Computed values

According to r2SCAN ΔSCF with a full core hole, the HO–Si–Si(O)–Br surface dimer under +1.5% strain has an O 1s XPS peak shift of -0.24 eV, a Si 2p chemical shift for the left atom of 0.78 eV and a Si 2p CLS (right atom) of 1.22 eV.
At the VASP (PBE, half hole) level, the F–Si(O)(O)–O–Si(O)–CH$_3$ dimer configuration (ε = +1%) shows an O 1s XPS peak shift of -0.14 eV and a Si 2p CLS (right atom) of 1.62 eV.
According to VASP (PBE, half hole), Cl–Si(O)–S–Si–OH dimers at +0.5% strain has an O 1s XPS peak shift of -1.01 eV and a Si 2p CLS (right atom) of 1.09 eV.
According to Quantum ESPRESSO (PBE, equivalent core), the H–Si–O–Si–OH dimer configuration under +1.5% strain has an O 1s XPS peak shift of 0.26 eV and a Si 2p chemical shift for the left atom of 1.21 eV.
At the VASP (PBE, half hole) level, the HO-Si(O)(O)-O-Si-Br dimer configuration at ε = +0.5% shows an O 1s XPS peak shift of 0.88 eV and a Si 2p CLS (right atom) of 1.60 eV.
At the VASP (PBE, half hole) level, a surface of H$_2$P–Si–Si(O)(O)–OH dimers shows an O 1s XPS peak shift of 0.69 eV, a Si 2p chemical shift for the left atom of 0.46 eV and a Si 2p CLS (right atom) of 2.88 eV.
At the VASP (PBE, initial state) level, the O-bridged dimer structure H$_3$C-Si-O-Si-OCH$_3$ shows an O 1s XPS peak shift of 0.03 eV and a Si 2p chemical shift for the left atom of 0.42 eV.
At the VASP (PBE, half hole) level, the dimer configuration with oxygen bridging Cl–Si on the left and Si(O)–H on the right shows an O 1s XPS peak shift of -0.84 eV and a Si 2p chemical shift for the left atom of 1.72 eV.
At the r2SCAN ΔSCF with a full core hole level, HO–Si(NH)–S–Si–OH dimers shows an O 1s XPS peak shift of 0.56 eV, a Si 2p chemical shift for the left atom of 1.56 eV and a Si 2p CLS (right atom) of 1.44 eV.
According to VASP (PBE, initial state), the H$_3$C–Si(O)(O)–O–Si–CH$_3$ surface dimer at +1% strain has an O 1s XPS peak shift of -0.41 eV, a Si 2p chemical shift for the left atom of 1.41 eV and a Si 2p CLS (right atom) of 0.42 eV.
At the VASP (PBE, initial state) level, the H–Si–Si(O)(O)–OH surface dimer shows an O 1s XPS peak shift of -0.04 eV, a Si 2p chemical shift for the left atom of -0.08 eV and a Si 2p CLS (right atom) of 1.51 eV.
At the VASP (PBE, half hole) level, HS–Si–Si–OCH3 dimers shows an O 1s XPS peak shift of -0.46 eV and a Si 2p chemical shift for the left atom of 0.55 eV.